At the r2SCAN meta-GGA level, the (010) orthorhombic TeO2 surface (space group Fdd2) (13.2 Å thick film) shows a CBM depth below vacuum of 2.58 eV.
At the GGA-PBEsol level, the (10-10) trigonal CoAl5 surface (space group P-3m1) (4.9 Å thick film) (remark: doubtful) shows a total magnetic moment per atom of 0.06 Bohr magnetons per atom.
According to r2SCAN meta-GGA, Br incorporated on the B sublattice (Br_B) in AlB2-type TiB2 (space group P6/mmm) (1 of 16 replaced) has an a of 3.110 Å, a cell parameter along the c axis of 3.294 Å, an average bond length at the dopant site (3 nearest neighbors) of 2.117 Å and an atomic volume change ΔΩ/Ω0 of 7.690 %.
At the GGA-PBEsol level, the (0001) surface of Fe3Pt (space group P63/mmc) (10.6 Å film) shows a γ_surf of 2.19 J m-2.